Calculated properties

HfCr2ScS6 (R3) was studied in r²SCAN, where its average QTAIM charge of Sc equals 1.88 e, its average QTAIM charge of Cr equals 1.34 e, its average QTAIM charge of Hf equals 2.27 e and its average QTAIM charge of S equals -1.14 e.

Within r²SCAN, Pt5RhFe6 (Immm) is found to have an average QTAIM charge of Fe of 0.76 e, an average QTAIM charge of Rh of -0.47 e and an average QTAIM charge of Pt of -0.82 e.

AlMo2V (Ama2) was studied in r²SCAN, where its average QTAIM charge of V equals 0.64 e, its average QTAIM charge of Mo equals -0.71 e and its average QTAIM charge of Al equals 0.79 e.

BeLi2Br4 (I-42m) was studied in r²SCAN+rVV10, where its average QTAIM charge of Li equals 0.90 e, its average QTAIM charge of Be equals 1.69 e and its average QTAIM charge of Br equals -0.87 e.